When the (010) surface of Ba8Pt5 (Amm2) (ending in Pt over Ba and, on the other side, ending in Ba over Ba and Pt) is calculated with r²SCAN, the mean surface energy is 0.40 J/m² and the mean tensile surface stress averaged over directions is 0.6 N/m.
When a (01-11) slab of VTa2Ba3O9 (P-3m1, No. 164) (Ta2VO6-terminated, with Ba3O3 beneath and, on the other side, Ba3O3-terminated, with Ta2VO6 beneath) is calculated with r2SCAN+U (remark: The ionisation energy lies outside the usual range, so it may be wrong), the mean surface energy is 1.29 J/m² and the mean tensile surface stress averaged over directions is 1.9 N/m.
When a (112) slab of Al3CuCe (I4mm, No. 107) (Cu-terminated, with CeAl2 beneath and, on the other side, Al-terminated, with CeAl2 beneath) is calculated with r²SCAN, the mean surface energy is 1.35 J/m² and the mean tensile surface stress averaged over directions is 0.7 N/m.
When a (001) slab of titanium diphosphide (Pnma, No. 62) (P-terminated, with P beneath and, on the other side, P-terminated, with Ti beneath) is calculated with r²SCAN, the mean surface energy is 1.27 J/m² and the mean tensile surface stress averaged over directions is 2.1 N/m.
We ran r²SCAN on a (101) slab of Ga4PdIr3Ca2 (P-4m2, No. 115) (terminated by a half layer of Ca, with PdGa beneath and, on the other side, terminated by a half layer of Ca, with IrGa beneath) and found that its mean surface energy is 1.33 J/m² and its mean tensile surface stress averaged over directions is 1.0 N/m.
When a (110) slab of Au3Y3Sb4 (I-43d, No. 220) (terminated by 2 Sb, with YAu beneath and, on the other side, YAu-terminated, with Sb beneath) is calculated with r²SCAN, the mean surface energy is 0.97 J/m² and the mean tensile surface stress averaged over directions is 1.1 N/m.
When a (0001) slab of Al3Zr2C4 (P63/mmc, No. 194) (Al-terminated, with C beneath and, on the other side, AlC-terminated, with Al beneath) is calculated with r²SCAN, the mean surface energy is 1.71 J/m² and the mean tensile surface stress averaged over directions is 2.6 N/m.
We ran r2SCAN+rVV10 on a (111) slab of InBa3O (Pm-3m, No. 221) (O-terminated, with Ba3In beneath and, on the other side, Ba3In-terminated, with O beneath) and found that its mean surface energy is 0.74 J/m² and its mean tensile surface stress averaged over directions is -0.2 N/m.
When a (001) slab of TiMgSc2 (P4/mmm, No. 123) (Sc-terminated, with Ti beneath and, on the other side, Mg-terminated, with Sc beneath) is calculated with r²SCAN, the mean surface energy is 0.98 J/m² and the mean tensile surface stress averaged over directions is 0.8 N/m.
We ran r2SCAN+rVV10 on a (100) slab of ordered HgSe0.75S0.25 (Pmn21, No. 31) (Hg2SeS-terminated, with Hg2Se2 beneath and, on the other side, Hg2Se2-terminated, with Hg2SeS beneath) and found that its mean surface energy is 0.26 J/m² and its mean tensile surface stress averaged over directions is 0.2 N/m.
When a (110) slab of Ga12NiHo4 (Im-3m, No. 229) (terminated by 2 Ga, with Ho2Ga2 beneath and, on the other side, terminated by 2 Ga, with Ho2NiGa2 beneath) is calculated with r²SCAN, the mean surface energy is 1.19 J/m² and the mean tensile surface stress averaged over directions is 0.7 N/m.
When a (110) slab of Ir3Si (I4/mcm, No. 140) (Ir2Si2-terminated, with Ir beneath and, on the other side, Ir-terminated, with 2 Ir beneath) is calculated with r²SCAN, the mean surface energy is 3.08 J/m² and the mean tensile surface stress averaged over directions is 2.1 N/m.
When a (111) slab of IrCoHfSc (F-43m, No. 216) (Sc-terminated, with Ir beneath and, on the other side, Co-terminated, with Hf beneath) is calculated with r²SCAN, the mean surface energy is 2.11 J/m² and the mean tensile surface stress averaged over directions is 2.1 N/m.
When a (001) slab of Al10Ru2Gd (Cmcm, No. 63) (Al-terminated, with Al and Ru2Al2 beneath and, on the other side, GdAl4-terminated, with Al beneath) is calculated with r²SCAN, the mean surface energy is 1.40 J/m² and the mean tensile surface stress averaged over directions is 2.0 N/m.
We ran r²SCAN on a (0001) slab of C14 Co2Nb (P63/mmc, No. 194) (terminated by 3 Co, with Nb beneath and, on the other side, Nb-terminated, with Co beneath) and found that its mean surface energy is 2.75 J/m² and its mean tensile surface stress averaged over directions is 1.2 N/m.
We ran r2SCAN+rVV10 on the (100) surface of BaSr2SnO (P4/mmm) (ending in BaSrO over SrSn and, on the other side, ending in SrSn over BaSrO) and found that its mean surface energy is 0.87 J/m² and its mean tensile surface stress averaged over directions is 1.0 N/m.
When a (011) slab of Mo3W4Nb (Pmmm, No. 47) (NbW-terminated, with WMo beneath and, on the other side, WMo-terminated, with WMo and WMo beneath) is calculated with r²SCAN, the mean surface energy is 3.63 J/m² and the mean tensile surface stress averaged over directions is 3.4 N/m.
When a (02-3) slab of Ge7Si25 (P1, No. 1) (Ge2Si14-terminated, with Ge5Si11 beneath and, on the other side, Ge5Si11-terminated, with Ge2Si14 beneath) is calculated with r²SCAN, the mean surface energy is 1.51 J/m² and the mean tensile surface stress averaged over directions is 0.9 N/m.
When the (110) surface of Ag3InAl2Se6 (I-4) (ending in Se over Ag3Al3Se4 and, on the other side, ending in 3 Se over Ag3In2Al) is calculated with r2SCAN+rVV10, the mean surface energy is 0.51 J/m² and the mean tensile surface stress averaged over directions is 0.7 N/m.
We ran r²SCAN on the (10-11) surface of Y4RhZn2Al (R-3m) (ending in Y over Zn, Y and Rh and, on the other side, ending in Al over Y) and found that its mean surface energy is 1.34 J/m² and its mean tensile surface stress averaged over directions is 0.9 N/m.
We ran r2SCAN+rVV10 on a (0001) slab of ZrLa3Sb5 (P63/mcm, No. 193) (La3Sb3-terminated, with ZrSb2 beneath and, on the other side, ZrSb2-terminated, with La3Sb3 beneath) and found that its mean surface energy is 1.09 J/m² and its mean tensile surface stress averaged over directions is 0.2 N/m.
When a (001) slab of ScNiON (P4/mmm, No. 123) (ScN-terminated, with NiO beneath and, on the other side, NiO-terminated, with ScN beneath) is calculated with r²SCAN, the mean surface energy is 1.44 J/m², the filled surface states above valence top is 0.17 eV, the empty surface states below conduction bottom is 0.11 eV and the mean tensile surface stress averaged over directions is 3.5 N/m.
When a (110) slab of MgSc3O (Pm-3m, No. 221) (terminated by 2 Sc, with ScMgO beneath and, on the other side, ScMgO-terminated, with 2 Sc beneath) is calculated with r²SCAN, the mean surface energy is 1.55 J/m² and the mean tensile surface stress averaged over directions is 1.0 N/m.
We ran r²SCAN on a (100) slab of ordered Cd0.5Zn0.5S (P-4m2, No. 115) (CdS-terminated, with ZnS beneath and, on the other side, ZnS-terminated, with CdS beneath) and found that its mean surface energy is 0.49 J/m², its filled surface states above valence top is 0.13 eV and its mean tensile surface stress averaged over directions is 0.2 N/m.
When a (110) slab of Mn2ZnSe4 (Fd-3m, No. 227) (Se-terminated, with Mn beneath and, on the other side, ZnMnSe2-terminated, with Se beneath) is calculated with r²SCAN, the mean surface energy is 0.53 J/m² and the mean tensile surface stress averaged over directions is 0.2 N/m.
We ran r²SCAN on the (100) surface of antiperovskite Mn3PtN (Pm-3m) (ending in Mn2N over MnPt and, on the other side, ending in MnPt over Mn2N) and found that its mean surface energy is 1.71 J/m² and its mean tensile surface stress averaged over directions is 2.4 N/m.
We ran r²SCAN on a (101) slab of CoMnLaGe2 (I-4m2, No. 119) (Ge-terminated, with Co beneath and, on the other side, Ge-terminated, with Mn beneath) and found that its mean surface energy is 1.40 J/m² and its mean tensile surface stress averaged over directions is 0.6 N/m.
When a (100) slab of GaSi64 (P-43m, No. 215) (terminated by 8 Si, with 8 Si, 8 Si, 8 Si, 8 Si, 8 Si and GaSi8 beneath and, on the other side, terminated by 8 Si, with GaSi8 beneath) is calculated with r²SCAN, the mean surface energy is 1.35 J/m² and the mean tensile surface stress averaged over directions is 0.8 N/m.
When a (0001) slab of GaMgNd (P-62m, No. 189) (Nd3Ga-terminated, with Mg3Ga2 beneath and, on the other side, Mg3Ga2-terminated, with Nd3Ga beneath) is calculated with r²SCAN, the mean surface energy is 1.27 J/m² and the mean tensile surface stress averaged over directions is 0.2 N/m.
When a (11-21) slab of Sn3Pd2RuMg3 (P-62m, No. 189) (Ru-terminated, with Sn beneath and, on the other side, terminated by 2 Pd, with 2 Mg beneath) is calculated with r²SCAN, the mean surface energy is 0.93 J/m² and the mean tensile surface stress averaged over directions is 1.4 N/m.
When a (001) slab of WTi3B4 (Pm, No. 6) (terminated by a half layer of Ti, with B, B, Ti and W beneath and, on the other side, terminated by a half layer of Ti, with Ti, B, B and W beneath) is calculated with r²SCAN, the mean surface energy is 3.87 J/m² and the mean tensile surface stress averaged over directions is 1.2 N/m.
When a (100) slab of Ga3PdCa4 (Pmm2, No. 25) (Ca2PdGa-terminated, with Ca2Ga2 beneath and, on the other side, Ca2Ga2-terminated, with Ca2PdGa beneath) is calculated with r²SCAN, the mean surface energy is 0.82 J/m² and the mean tensile surface stress averaged over directions is 0.4 N/m.